DFT results

## AlTaO4 in Pbcn
r2SCAN results
hole mass (along a): 1.2 m_e
hole mass (along c): 1.7 m_e
hole mass (along b): 4.8 m_e